DFT results

[PET-OMat-S (machine-learned potential)] CrPt6Cu in Fm-3m, neutral vacancy on the Cu sublattice, 32-atom host supercell, chemical potentials taken from the elemental phases: formation energy = 0.92 eV
[r2SCAN-L] Mg2Ga2S5 in P-3m1, neutral H interstitial, 36-atom cell, from the pure elements (remark: doubtful: it includes the strain energy of another functional's geometry): formation energy = 1.89 eV
[DFT-r2SCAN] AlB3N3As in Pm, neutral vacancy on the N sublattice (site 1 of 3), 32-atom host supercell, chemical potentials taken from the elemental phases: formation energy = 3.03 eV
[DFT-r2SCAN] Ir2InO6 in P-31m, neutral interstitial He atom, 27-atom host supercell, chemical potentials taken from the elemental phases: formation energy = 1.24 eV
[DFT-HSE06] Y4In2O in I4/mmm, neutral Y antisite on the In site, 35-atom host supercell, chemical potentials taken from the elemental phases (remark: doubtful: it includes the strain energy of another functional's geometry): formation energy = 3.69 eV
[DFT (LDA)] defect chalcopyrite CdAl2S4, neutral vacancy on the Al sublattice (site 1 of 2), 35-atom host supercell, chemical potentials taken from the elemental phases (remark: doubtful: it includes the strain energy of another functional's geometry): formation energy = 5.85 eV
[r2SCAN+rVV10] Ti5GeSi2 in Ama2, neutral Si self-interstitial, 32-atom host supercell, chemical potentials taken from the elemental phases: formation energy = -0.26 eV
[DFT-PBEsol] KH3Cu2Se2O10 in C2/m, neutral Cu vacancy, 36-atom cell, from the pure elements: formation energy = 2.33 eV
[BEEF-vdW] Sc2TiPt9 in P4/mmm, neutral vacancy on the Sc sublattice, 24-atom host supercell, chemical potentials taken from the elemental phases (remark: doubtful: it includes the strain energy of another functional's geometry): formation energy = 4.71 eV
[DFT-HSE06] ordered LaAg2In0.5Ga1.5 in P-4m2, neutral vacancy on the La sublattice, 30-atom host supercell, chemical potentials taken from the elemental phases (remark: doubtful: it includes the strain energy of another functional's geometry): formation energy = 3.92 eV
[DFT-r2SCAN] Ru5Pt7 in Cm, neutral Pt vacancy (site 1 of 7), 36-atom cell, Pt-rich: formation energy = 1.45 eV
[DFT-HSE06] Ca2Pt3AgGe4 in P-4m2, neutral vacancy on the Pt sublattice (4-fold site), 30-atom host supercell, chemical potentials taken from the elemental phases (remark: doubtful: it includes the strain energy of another functional's geometry): formation energy = 2.13 eV
[DFT-PBEsol] RbNaZnS2 in C2/c, neutral vacancy on the S sublattice, 30-atom host supercell, chemical potentials taken from the elemental phases: formation energy = 3.52 eV
[DFT-PBEsol] ZrNb2N3 in R32, neutral vacancy on the Nb sublattice (site 1 of 2), 48-atom host supercell, chemical potentials taken from the elemental phases: formation energy = 3.50 eV
[PET-OMAD-S (machine-learned potential)] SrInBi2 in P4/mmm, neutral vacancy on the Bi sublattice, 32-atom host supercell, chemical potentials taken from the elemental phases: formation energy = 0.90 eV
[DFT-PBEsol] Ru3Ge7 in Im-3m, neutral vacancy on the Ge sublattice (4-fold site), 40-atom cell, Ge-rich growth conditions: formation energy = 2.47 eV
[DFT-HSE06] YC in C2/m, neutral vacancy on the Y sublattice (5-fold site), 24-atom cell, C-rich growth conditions (remark: doubtful: it includes the strain energy of another functional's geometry): formation energy = 3.01 eV
[DFT (LDA)] Mg2Pb3S4Se in C2/m, neutral Mg vacancy, 30-atom cell, from the pure elements (remark: doubtful: it includes the strain energy of another functional's geometry): formation energy = 3.69 eV
[PBEsol+D3(BJ)] CsLaTe2 in P63/mmc, neutral Te self-interstitial, 32-atom host supercell, chemical potentials taken from the elemental phases (remark: doubtful: it includes the strain energy of another functional's geometry): formation energy = 0.60 eV
[DFT (LDA)] KNa2Ag3P2 in R-3m, neutral vacancy on the Na sublattice, 32-atom host supercell, chemical potentials taken from the elemental phases: formation energy = 2.00 eV
[DFT-PBEsol] Hf2Zr2Co2In5 in P2/m, neutral Co-on-Zr antisite, 33-atom cell, from the pure elements: formation energy = 2.30 eV
[SevenNet-l3i5 (machine-learned potential)] Fe3PtPd2 in Cmmm, neutral vacancy on the Pt sublattice, 36-atom host supercell, chemical potentials taken from the elemental phases: formation energy = 2.71 eV
[r2SCAN+D3(BJ)-ATM] Cs2PdH2 in I4/mmm, neutral vacancy on the H sublattice, 25-atom host supercell, chemical potentials taken from the elemental phases: formation energy = 1.52 eV
[rSCAN] Li4SSe in P4/mmm, neutral Se-on-S antisite, 48-atom cell, from the pure elements (remark: doubtful: it includes the strain energy of another functional's geometry): formation energy = 0.27 eV
[rev-vdW-DF2] HfTiS2Se2 in Pm, neutral S vacancy (next to 1 Hf and 2 Ti), 24-atom cell, from the pure elements: formation energy = 2.59 eV
[DFT (LDA)] ZrPtAl in P-62c, neutral Zr antisite on the Pt site (next to 6 Al and 3 Zr), 36-atom host supercell, chemical potentials taken from the elemental phases (remark: doubtful: it includes the strain energy of another functional's geometry): formation energy = 3.63 eV
[DFT (LDA)] ordered In0.5Ga0.5Se0.875Te0.125 in P1, neutral Te antisite on the In site (site 4 of 4), 32-atom host supercell, chemical potentials taken from the elemental phases (remark: doubtful: it includes the strain energy of another functional's geometry): formation energy = 2.21 eV
[vdW-DF2] Ca3CuRhO6 in C2/c, neutral interstitial Li atom, 44-atom host supercell, chemical potentials taken from the elemental phases (remark: doubtful: it includes the strain energy of another functional's geometry): formation energy = -1.40 eV
[SevenNet-0+D3(BJ) (machine-learned potential)] ordered Ga0.375Al0.625P0.125As0.875 in Pm, neutral vacancy on the Al sublattice (site 3 of 5), 32-atom host supercell, chemical potentials taken from the elemental phases: formation energy = 2.61 eV
[MACE-MPA-0 (machine-learned potential)] Sr2MgAg3Al4 in P-4m2, neutral vacancy on the Al sublattice (site 3 of 3), 30-atom host supercell, chemical potentials taken from the elemental phases: formation energy = 0.22 eV
[r2SCAN+rVV10] YAgAl2 in C2/m, neutral vacancy on the Y sublattice (16-fold site), 36-atom host supercell, chemical potentials taken from the elemental phases: formation energy = 2.95 eV
[DFT-r2SCAN] Y3ZrO in Pm-3m, neutral Y self-interstitial, 40-atom host supercell, chemical potentials taken from the elemental phases: formation energy = 3.89 eV